Computed values

Crystal, Space group, Case, Theory, Remark, Result
CsRbNaAlH6, "F-43m, cubic", -1% equibiaxial strain in (001), DFT-HSE06, -, computed energy gap 3.2 eV
Hf2GeN, "P6_3/mmc, hexagonal", "biaxially strained by +2.4% in the (0001) plane, cell otherwise fixed", DFT-HSE06, without LO-TO splitting, top zone-centre optical mode 500 1/cm
SrMgSF2, P4mm, -, DFT-HSE06, -, "computed direct gap Eg,dir 4.583 eV"
AgAlB4, "Immm, orthorhombic", -, DFT-r2SCAN, -, V/N 9 Å^3/atom
MgYAl4, "P-3m1, trigonal", -, DFT-PBEsol, -, formation energy -0.3 eV atom⁻¹
Zn2SnSiO6, "R3, rhombohedral", -, DFT-HSE06, -, computed energy gap 4.0 eV
Ta2Ni, "Fmmm, orthorhombic", -, r²SCAN+rVV10, -, density of electronic states g(E) within roughly 0.2 eV on either side of the Fermi level 0.843 states/eV per atom; average electron speed at the Fermi level 4.210 10⁵ m/s
BeB2C2, "Pnnm, orthorhombic", -, DFT-r2SCAN, -, formation energy 0.0 eV atom⁻¹
Cd2GeSiAs4, I-42m, -, DFT-r2SCAN, -, lowest zone-center optical phonon frequency (negative if imaginary) 49.06 1/cm
K2NaLiSSe, "Pmm2, orthorhombic", -1% equibiaxial strain in (100), r²SCAN+D3(BJ), -, "computed direct gap Eg,dir 3.271 eV"
Rb2NaP, "P6_3/mmc, hexagonal", -, DFT (LDA), -, computed energy gap 0.4 eV
Mg2In3GaO8, R-3m, -, r²SCAN+D4, -, computed energy gap 2.7 eV
MgRh5, "R32, rhombohedral", +1.2% equibiaxial strain in (0001), DFT-HSE06, -, V/N 14 Å^3/atom
CsLi2Sb, "Pmmn, orthorhombic", -, DFT-PBEsol, -, G_Hill 10.39 GPa; modulus of elasticity (Hill average) 25.86 GPa; Poisson's ratio νH in the Hill approximation 0.244; polycrystalline longitudinal sound velocity 2.909 km/s; shear sound speed (polycrystalline) 1.692 km/s; θD^el 178.5 K
CdI2-type silicon(IV) sulfide, "P-3m1, trigonal", -, HSE06+D3(BJ), -, "computed direct gap Eg,dir 2.881 eV"
MoCu2, "P6/mmm, hexagonal", -, DFT-PBEsol, -, density of electronic states g(E) within roughly 0.2 eV on either side of the Fermi level 0.859 states/eV per atom; average electron speed at the Fermi level 2.933 10⁵ m/s; G_Hill 91.37 GPa; modulus of elasticity (Hill average) 239.7 GPa; C11 344.6 GPa; C12 142.9 GPa
TiTaCSi, "Pmm2, orthorhombic", -, DFT-PBEsol, -, V/N 14 Å^3/atom
CsKAgSb, P21/m, -, DFT-r2SCAN, -, V/N 38 Å^3/atom
Ba3SnO4, "I4/mmm, tetragonal", -, DFT-r2SCAN, -, V/N 20 Å^3/atom
CrMn2Si, Fm-3m, on the lattice of WMn2Si, mBEEF, doubtful, computed energy gap 0.0 eV
CsLiTeBr4Cl2, "C2, monoclinic", -, DFT-r2SCAN, -, average electronic part of the relative permittivity 3.201; direction-averaged n(0) 1.789
B3Al4P3As4, "R3m, rhombohedral", -, DFT-PBEsol, -, lowest zone-center optical phonon frequency (negative if imaginary) 45.26 1/cm
RhAg4, I4/m, "+2.4% uniaxial strain along [001], other dimensions held", PET-OMat-S (machine-learned potential), -, lowest zone-center optical phonon frequency (negative if imaginary) 96.19 1/cm
BaLuO6I, "P312, trigonal", +2% equibiaxial strain in (0001), DFT-HSE06, -, computed energy gap 4.1 eV